Cu9CaSi2(210) slab [I41/amd] by DFT (r2SCAN) → surface formation energy 1.37 J/m^2
PbCaTe2(10-11) slab [R-3m] by r2SCAN+rVV10 → surface formation energy 0.53 J/m^2